First-principles data

We ran DFT-r2SCAN on SiGe (space group C2) and found that its length of lattice vector a is 12.40 angstrom, its cell parameter along the b axis is 5.548 angstrom and its unit-cell parameter c is 8.771 angstrom.

We ran MS0 on a neutral Ca monovacancy in Ca3Mg4 (space group P6_3/m) (28-atom supercell) and found that its density of states N(E) averaged over approximately EF ± 0.4 eV is 0.707 states/eV per atom.